| crystal | space group | system | method | mean distance to the nearest neighbour [Å] | height between the outermost atoms [Å] | lattice constant a [Å] | lattice constant b [Å] |
|---|---|---|---|---|---|---|---|
| Sn3S4Se2 | C2/m | sheet, 1 layer | r2SCAN+D3(BJ) | 2.596 | 3.212 | 3.714 | 19.26 |